Simulation summary

SiH4(a) → SiH3(a) + H(a) on Si-terminated NbSi2(10-12) predosed to a coverage of 16.3 F atoms/nm², in-plane cell area 1.53 nm²
functional: harmonic transition-state theory on r²SCAN+rVV10//rev-vdW-DF2
remark: the same calculation in rev-vdW-DF2 missed its lab check on clean surfaces' barriers; the surface itself rearranges; it may split as it lands; the layer has a lower arrangement that the search missed; the layer rearranges into a higher form than its reference, and a lower one may exist; may include a further rebuilding of the surface
base-10 logarithm of the forward reaction rate constant in s⁻¹ at 200 °C: -5.4
base-10 logarithm of the forward reaction rate constant in s⁻¹ at 300 °C: -2.6
base-10 logarithm of the forward reaction rate constant in s⁻¹ at 400 °C: -0.6

CH2CH(CH2)O* → CH2CH(CH)O* + H* on Rh(100)
functional: optB88-vdW//rev-vdW-DF2
remark: not checked against measurements
ΔrE for separately adsorbed species: 0.18 eV

intermediate on the aqueous H2SO5 oxidation pathway for the Si-Ge bond of the SiH2(OH)-GeH3 cluster representing SiGe, 3 further explicit waters, etchant at 1 mol/L, its parts already together, multistep oxidation; at this point: adduct
functional: B3LYP-D4/C-PCM
silicon–germanium separation along the bond to the leaving group: 2.392 Å

Al2O3 on InGa3Zn2O8 (both amorphous), O atom (bonded to 4 Al at 1.89 to 2.13 Å; 2.6 Å from the defect's centre; 1.9 Å into the amorphous Al2O3 from the interface) at an O vacancy (charge 0; 1.9 Å into the amorphous Al2O3 from the interface) in a stack
functional: PBEsol ΔSCF on HSE06 geometries
remark: atoms' shifts narrowly missed their lab check; one small model of the interface
core-level shift (CLS) of O 1s from its mean binding energy inside the pristine (defect-free) amorphous Al2O3: 0.45 eV
initial-state contribution to the O 1s core-level shift relative to the mean line position inside defect-free amorphous Al2O3: 0.95 eV
O 1s final-state shift, referenced to the mean peak position in the interior of the pristine amorphous Al2O3: -0.50 eV

H–Si(100)(2×1) with one Si–H bond per dimer atom, band of the C-C stretch of CH3 bonded to C (mixed with the N-C stretch of CH2 bonded to C and N; the 3rd highest in wavenumber of 3 such; 2 modes per cell) at the reacting site after the step Si-H* + Hf(NEtMe)4 → Si-Hf(NEtMe)3* + HNEtMe, in-plane cell area of 1.2 nm²
functional: rev-vdW-DF2
remark: the product may have lower forms
average length of the bonds undergoing the stretching vibration: 1.531 Å

aqueous hydrolysis of the silicon–nitrogen bond by H2O in silicon nitride modeled as the Si(OH)3-NHSi(NH2)3 cluster, model with 3 extra explicit waters, reacting associatively in pure water
functional: r²SCAN-D4/SMD//B3LYP-D4
remark: this method missed its lab check; ωB97M-V's Si-N barriers are far below those from measured etch rates
largest free energy barrier at 25 °C measured from the reactants or any preceding minimum: 65.4 kJ/mol
decadic logarithm of the Eyring–Polanyi rate per bond in s⁻¹ at 25 °C in neat water: 1.3

amorphous In-Ga-Zn oxide (In:Ga:Zn = 4:1:1), In atom (bonded to 6 O at 2.12 to 2.29 Å), defect-free, quenched sample 7
functional: DFT-r2SCAN
remark: such values missed their lab check, which had only other elements; a learned potential made the glass
¹¹⁵In nuclear quadrupole coupling constant (C_Q): -183 MHz
quadrupole asymmetry parameter η: 0.63

AlN (aluminum nitride), point defect Co_Al, charge -2, spin 1, about C1 symmetry, nucleus: Al with 4 N at 1.81 to 1.92 Å, 3.15 Å from the atom with the most spin
functional: DD-PBE0 on HSE06 geometries
²⁷Al quadrupolar coupling constant: -7.19 MHz
local spin population from Voronoi analysis: -0.002 electrons

aqueous-phase reaction of [Pb(CH2N5)(H2O)4]⁺ with CH2N5⁻ giving [Pb(CH2N5)2(H2O)3] + H2O, ligand, in any protonation state: 5-aminotetrazolate
functional: ωB97M-V/SMD//B3LYP-D4 with no outer waters
remark: this method missed its lab check; the method's mean absolute error on like measurements is 9.3 log units
base-10 logarithm of the binding constant K at 25 °C: 1.2
standard free energy of reaction (ΔG°_r, 25 °C): -6.8 kJ/mol

TiC (Fm-3m), Sn migration by the vacancy mechanism, on C's site, paired with a vacancy of C
functional: PBEsol on r²SCAN geometries
remark: not checked against measurements; activation energies built on it missed their lab check
activation energy for migration in three dimensions: 2.84 eV
highest saddle-point energy for solute jumps, relative to the most stable solute–vacancy pair: 1.58 eV

F interstitial in an amorphous In-Zn mixed oxide (In:Zn = 1:3 by moles of metal), site-averaged
functional: HSE06 + transition-state theory with r²SCAN prefactors
remark: a learned potential made the glass; not checked against measurements; a lower hop is often missed; one hop doesn't show how mobile it is
log₁₀ of the minimum-barrier F site-to-site hop rate (per s), charge -1, at 100 °C: 1.9
log₁₀ of the minimum-barrier F site-to-site hop rate (per s), charge -1, at 250 °C: 5.0
log₁₀ of the minimum-barrier F site-to-site hop rate (per s), charge -1, at 400 °C: 6.7

pre-reactive complex of the abstraction HfI4 + SiCl3 → HfI3 + SiCl3I in the gas phase, 2S+1 = 2
functional: ωB97M-V//ωB97X-D3(BJ)
remark: not checked against measurements; strong spin-orbit coupling is left out
relative enthalpy at 298 K (vs. separated reactants): -31.5 kJ/mol

dissociation of one (CH3)3CN ligand from adsorbed Mo((CH3)3CN)2(N(CH3)2)2, giving Mo((CH3)3CN)(N(CH3)2)2* and (CH3)3CN*, on Mo(321) at a CO precoverage of 5.4 nm⁻², in-plane cell area 1.67 nm²
functional: harmonic transition-state theory on rev-vdW-DF2
remark: this method missed its lab check on clean surfaces' barriers; the barrier may be far too high, as the path may not begin at the reactant's lowest pose; the layer rearranges into a higher form than its reference, and a lower one may exist; may be too fast, as any rise to the separated fragments isn't counted
base-10 logarithm of the forward reaction rate constant in s⁻¹ at 200 °C: 5.7
base-10 logarithm of the forward reaction rate constant in s⁻¹ at 300 °C: 6.6
base-10 logarithm of the forward reaction rate constant in s⁻¹ at 400 °C: 7.3
log10 γ (reaction probability per gas-phase collision with the surface, no blocking by the layer, 300 °C): 0.0

Al-N bond breaking by HF(aq) in AlN modeled as an Al(OH)F(H2O)-NHAl(OH)2(H2O) cluster, 3 added explicit waters, c(etchant) = 1 mol/L, via initial addition of the new group to the metal
functional: LC-ωPBE-D3(BJ)/SMD//B3LYP-D4
remark: this method missed its lab check; includes the metal's uptake of water; the metal may hold too few waters; forms with a further bridge, which can be much lower, were left out
Gibbs free energy of the reactant complex relative to the separated reactants at 25 °C: -29.7 kJ/mol
first transition-state free energy referenced to the reactants at infinite separation (aluminum–fluorine bond formation, 25 °C): 7.7 kJ/mol
ΔG of the intermediate vs. separated reactants (bond intact, new ligand other than H2O on the metal, 25 °C): -53.2 kJ/mol
ΔG of TS2 vs. separated reactants (Al–N cleavage, 25 °C): 7.9 kJ/mol
Gibbs free energy of the product complex relative to the separated reactants at 25 °C: -84.8 kJ/mol

Sb5 cluster adsorbed on clean TaC(100), most stable isomer lying flat on the surface
functional: r²SCAN+rVV10
r_min(Sb-Sb) within the cluster: 2.84 Å
d_min to surface C: 2.18 Å
sum of the Bader charges of the cluster atoms: -0.84 e
cluster net spin magnetic moment from Hirshfeld analysis: 0.0 μB
cluster–substrate binding energy excluding the relaxation of the detached cluster (positive = bound): 8.09 eV

a single C adatom on Ir(100)
functional: r²SCAN+rVV10
remark: this method missed its lab check on barriers
minimum activation energy for surface diffusion by hopping: 1.051 eV

cubic diamond (C), C_i–Sn_C center, charge -2, Cs symmetry, local vibrational mode: the 3rd highest of 6 found about its light atoms, mostly of atoms other than the defect's C
functional: RPBE at r²SCAN's lattice
remark: the defect has a further local mode, which wasn't calculated
harmonic wavenumber: 1498 1/cm

product complex of the gas-phase ligand exchange MoO2(acac)2 + Al(CH3)3 → MoO2(acac)(CH3) + Al(acac)(CH3)2, singlet; acac: acetylacetonate
functional: ωB97X-D3(BJ)
relative entropy at 298 K and 1 bar (vs. separated reactants): -176.5 J/(mol K)
net charge of the first reactant fragment from Hirshfeld population analysis: 0.12 e

BN (F-43m), vanadium atom occupying a B lattice site, charge +1, spin 1/2, about D2d symmetry, nucleus: V with 4 N at 1.79 Å, part of the defect and with the most spin
functional: DFT-HSE06
remark: transition-metal guests' couplings missed their lab check; the orbital term is left out, and may be large
⁵¹V anisotropic hyperfine coupling constant b (A∥ = A_iso + 2b): -101 MHz

beta-Ga2O3, point defect Bi_Ga, 4i site, CN = 6 (O), d_avg = 2.00 Å, each μ equal to that of the pure element
functional: DFT-HSE06
remark: not checked against measurements
formation energy in the +2 charge state with the Fermi level at the valence band maximum: -0.14 eV

ZnF2(110) surface, ligand transfer F* + AlCl(CH3)2 → Cl* + AlF(CH3)2, which hands Cl to a top Zn atom (originally bonded to 5 F; already with 1 Cl in place of as many F), surface area of 1.65 nm² per cell
functional: r²SCAN+rVV10
remark: this method missed its lab check on barriers; a higher saddle may lie on the way; a lower path may exist; other bonds change too
ΔE‡ relative to the initial state: 0.37 eV
TS energy relative to separated reactants: -1.87 eV
backward barrier from the adsorbed product state: 0.04 eV

H-covered InN(000-1), reaction GaCl3(g) + H* → GaCl2* + HCl(g) (exchange with a surface group; the molecule's Cl atom bonds to the surface group's H atom, and the rest of the molecule stays on the surface) at a surface N atom, H on three top atoms in four, 1.30 nm² cell
functional: HSE06-D3(BJ)//r²SCAN+rVV10
remark: not checked against measurements; the saddle may be that of another motion
activation energy from the adsorbed state: 3.12 eV
transition state energy with respect to the isolated reactants: -0.67 eV
backward barrier from an intermediate: 0.35 eV
overall barrier height, largest energy difference between any state and a later, higher one, counting desorption: 3.41 eV

(001)-oriented polar orthorhombic Hf0.5Zr0.5O2 (space group Pca2_1) between short-circuited titanium-terminated TiB2(0001) electrodes, 8 cation planes thick, ordered alloy, AlB2-type TiB2 strained to fit the film, abrupt single-domain model, polarization counted from cubic fluorite, polarized from bottom to top, with one O moved from the film's outermost layer into the electrode at the bottom interface, one per 79 Å², neutral cell, planes counted from the interface that the polarization points away from
functional: r²SCAN+rVV10
remark: not checked against measurements
LDOS at EF (cation plane 1): 0.14 per eV per cation
LDOS at EF (cation plane 2): 0.015 per eV per cation
LDOS at EF (cation plane 3): 0.0017 per eV per cation
LDOS at EF (cation plane 4): 0.0020 per eV per cation
LDOS at EF (cation plane 5): 0.012 per eV per cation
LDOS at EF (cation plane 6): 0.13 per eV per cation

octafluorocyclobutane adsorbed on hydroxylated monoclinic HfO2(001), with 7.6 bridging OH per nm², undissociated, 0.95 molecules/nm²
functional: r²SCAN+rVV10
shortest F-Hf bond length between adsorbate and surface: 2.90 Å
largest change in C-F bond length on adsorption: 0.020 Å